Simulation summary

HSE06 predicts that a neutral copper-on-palladium antisite (site 3 of 3) in CuGa₆Pd₅ [C2/m, no. 12] (36-atom cell) (remark: doubtful: the average over energy may be far from the value at the Fermi level itself, and can even change the other way) has a density of states within about 0.4 eV of the Fermi level of 0.238 states/eV per atom.
LDA gives LaSiZn [I4̄m2, no. 119] a density of states within about 0.2 eV of the Fermi level of 0.593 states/eV per atom.
PBEsol predicts that a neutral Hf vacancy in Ba3ScHf2O9 [P-3m1] (30-atom cell, from the pure elements) has a formation energy of 17.6 eV.
HSE06 predicts that a (110) thin film of AgAuTa (about 8 Å thick, with Cu for the outermost Ag) has a calculated band gap of 0.0 eV.
r2SCAN gives Pb₄SnTe₅(100) [Immm, no. 71] (9.1 Å film) an electron affinity of 3.7 eV.
HSE06 gives platinum-site magnesium in Cu3Au-type Pt₃V (1 in 24) a density of states within about 0.4 eV of the Fermi level of 0.406 states/eV per atom, a spin polarisation near the Fermi level of 26.80 %, a net spin moment of the cell of 12.6 μB and a largest spin moment on one atom of 1.907 μB.
PBEsol gives iridium-site gold (site 1 of 2) in Al₂CoHf₂Ir₂Ni [P4̄m2, no. 115] (1 in 8) a density of states within about 0.4 eV of the Fermi level of 0.544 states/eV per atom, a spin polarisation near the Fermi level of 4.71 % and a largest spin moment on one atom of 0.907 μB.
HISS predicts that C₂Mg(100) [P4₂/mnm, no. 136] (11.8 Å film) has an electron affinity of 3.7 eV.
r2SCAN gives platinum-site gold (site 2 of 2) in PdPt₄V₅ [P4/mmm, no. 123] (12.5% Au) a lattice constant a of 2.685 Å, a lattice constant c of 19.58 Å, a mean distance from the doped site to its 12 nearest neighbours of 2.743 Å and a change in volume per atom of 0.755 %.
r2SCAN+D3(BJ) gives Hf2TiSe6 [P-31m] a formation energy of -1.5 eV/atom.
r2SCAN predicts that AlCr₂Fe(110) [F4̄3m, no. 216] (4.0 Å film) (remark: doubtful) has a work function of 4.4 eV.
r2SCAN+SOC gives the (11-20) surface of Na2CdSTe [P3m1] (11.4 Å film) an electron affinity of 2.8 eV.
AM05+U predicts that BaCuGa₂ [Cmcm, no. 63] has a calculated band gap of 0.0 eV.
SevenNet-0 (machine-learned potential) predicts that Al₃Co₂Ir₄Ni₂Sc₅ [Pm, no. 6] has a formation energy of -0.8 eV/atom.
r2SCAN+SOC gives AgBaBiSr(110) [F4̄3m, no. 216] (11.5 Å film) an ionization energy of 2.9 eV.
TM predicts that TaW8 [I4/mmm] has a density of states within about 0.4 eV of the Fermi level of 0.380 states/eV per atom.